With r2SCAN+rVV10, we obtain for MnSnSe4 (space group P2/m) (spins up-up-down-down) a density of states within about 0.4 eV of the Fermi energy of 0.226 states/eV per atom and a maximum site-projected spin moment of 3.289 μ_B.

With rev-vdW-DF2, we obtain for trigonal Pt$_{3}$Zr$_{2}$S$_{5}$Se$_{5}$ (space group P3m1) a density of states within about 0.4 eV of the Fermi energy of 0.162 states/eV per atom.

Calculations on V2Pt2Se5Te3 (space group P3m1) (on the lattice of Ta2Pt2Se5Te3) with optB88-vdW (remark: doubtful: the average over energy may be far from the value at the Fermi level itself, and can even change the other way) yield a density of states within about 0.4 eV of the Fermi energy of 0.567 states/eV per atom.

With r²SCAN, we obtain for orthorhombic Mo$_{2}$Zr$_{3}$HfSi$_{4}$ (space group Amm2) a density of states within about 0.4 eV of the Fermi energy of 0.357 states/eV per atom.